TiAg (space group I4₁/amd) / r²SCAN / net moment 0.82 μB/atom
Mn₆GaGe (space group P4/mmm), (100) in-plane biaxial strain of -1% / r²SCAN / net moment 0.42 μB/atom
MnRh2In (space group P4/mmm), +1% biaxial strain in the (001) plane / AM05 / net moment 1.10 μB/atom
Sc₂FeVO₆ (space group R3), (0001) in-plane biaxial strain of -1.6% / GGA-PBEsol (remark: doubtful) / net moment 0.30 μB/atom